Computed values

At the HSE06 level, Bi2ScS4Br (C2/m) shows a calculated least direct gap of 2.63 eV.
According to HSE06, Mg2NiTa2O8 (C2/m) has a calculated band gap of 3.90 eV.
At the r2SCAN, for the best-conducting or the mean polarisation level, tetragonal Sc2FeAl4Si2 (I4/mmm) (remark: above a zero of ε1 at 0.72 eV that is too damped to count) shows an energy of the lowest plasmon for the best-conducting or the mean polarisation of 16.50 eV.
According to PBEsol, the (110) surface of V3Zn (Pm-3n) has a surface energy of 2.61 J/m2.
At the r²SCAN level, tetragonal BaGdCuO2(BO3) (P4bm) shows a calculated band gap of 0.57 eV.
According to r²SCAN, Ag3Hg2In3Te8 (P-4) has an electron-phonon coupling λ with 0.05 holes per atom in r2SCAN of 0.161, a logarithmic mean energy of the phonons that couple with 0.05 holes per atom in r2SCAN of 5.2 meV, a superconducting temperature by anisotropic theory with 0.05 holes per atom in r2SCAN of 0.0 K and a superconducting temperature with 0.05 holes per atom in r2SCAN of 0.0 K.
According to r2SCAN+rVV10, Sc2SiSe (I41/amd) has a formation energy of -1.34 eV/atom.
At the r2SCAN+rVV10, harmonic level, monoclinic Mg2HgSe3 (Cc) shows a lowest optical phonon at Γ (negative if imaginary) by r2SCAN of 27 cm⁻¹, a highest phonon at Γ without the LO shift by r2SCAN of 303 cm⁻¹, a lowest phonon among the waves that double the cell (negative if imaginary) by r2SCAN of 22 cm⁻¹, a most imaginary phonon (negative, or 0 if there is none) by r2SCAN of 0 cm⁻¹, a top of the phonon spectrum by r2SCAN of 325 cm⁻¹ and a mean phonon frequency by r2SCAN of 162 cm⁻¹.
According to r2SCAN+rVV10, KCuSe (P63/mmc) has a net magnetic moment of 0.00 μB/atom.
At the r2SCAN, from the Fermi surface level, orthorhombic CaIrB (Cmce) shows a mean plasma frequency of 2.93 eV.
According to r2SCAN, from the Fermi surface, rhombohedral Sc2InTe (R-3m) has a mean plasma frequency of 3.18 eV.
At the HSE06 level, triclinic CeHf7O16 (P1) shows a density of 9.94 g/cm³ and an energy above competing phases of 44 meV/atom.